First-principles data

With scalar-relativistic MP2, we obtain for a neutral P atom interacting with a neutral V atom in vacuum (lowest state identified, atoms colliding head-on, vs. initial relative kinetic energy) (remark: not checked against measurements; less sure, as one determinant describes the pair poorly) a distance of closest approach at 30 eV of 1.163 Å. With PBEsol, we obtain for Ba2N in R-3m (crystal structure from r2SCAN) (remark: without dispersion, so weakly bound layers or chains may lie too far apart) an areal ballistic conductance for transport normal to the (0001) plane of 0.101 ×10¹⁵ S/m², an areal ballistic conductance for transport normal to the (10-10) plane of 0.265 ×10¹⁵ S/m², an areal ballistic conductance for transport normal to the (11-20) plane of 0.276 ×10¹⁵ S/m² and an areal ballistic conductance for transport normal to the (10-11) plane of 0.263 ×10¹⁵ S/m². With scalar-relativistic r²SCAN, we obtain for an isolated pair of neutral In and Hg atoms (lowest electronic state found, spin-unrestricted) a twice the total spin projection (2S_z) at 1.6 Å of 1, a twice the total spin projection (2S_z) at 1.8 Å of 1, a twice the total spin projection (2S_z) at 2 Å of 1, a twice the total spin projection (2S_z) at 2.2 Å of 1, a twice the total spin projection (2S_z) at 2.4 Å of 1 and a twice the total spin projection (2S_z) at 2.6 Å of 1. With DD-r²SCAN, we obtain for Ni substituting for Hf (Ni_Hf) in monoclinic HfO2 (total spin moment of 1 μB in the -1 charge state and 2 μB in the -2 charge state) (remark: the spin is unsure) a mass-weighted displacement ΔQ between charge states -1 and -2 of 2.23 amu^½ Å and a largest atomic displacement between the -1 and -2 charge states of 0.22 Å.